Simulation summary

We ran DFT (r2SCAN) on Mn2 O6 Ti1 V1 (space group Pc) (remark: the magnetic order is undecided) and found that its total magnetic moment per atom is 0.10 μ_B/atom.